Calculated properties

r²SCAN+rVV10+SOC gives Ge substituting for As in Ga3AlP2As2 (Amm2) (1 in 8) (remark: doubtful: it includes the strain energy of another functional's geometry) a substitution energy of 1.70 eV.

HSE06 predicts that Yb substituting for Ba in cubic BaNbO3 (1 of 8 replaced) (remark: doubtful: it includes the strain energy of another functional's geometry) has a substitution energy of 0.87 eV.